Within PBE0@PBE, a (100) film of Ga4AlP5 (about 9 Å thick ({310} on the underlying cubic axes), with B for the outermost Ga) is found to have an ionization energy of 6.27 eV. The (111) facet of vacancy-ordered double perovskite Cs2PtI6 (slab thickness = 19.5 Å) was studied in HSE06@PBE, where its ionization energy equals 6.00 eV. Within WC, the (010) facet of α-PbO2-type GeO2 (slab thickness = 13.5 Å) is found to have an ionization energy of 7.62 eV. Within HSE06@PBE, the (11-20) facet of AlBN2 [#156] (slab thickness = 4.3 Å) is found to have an ionization energy of 5.83 eV.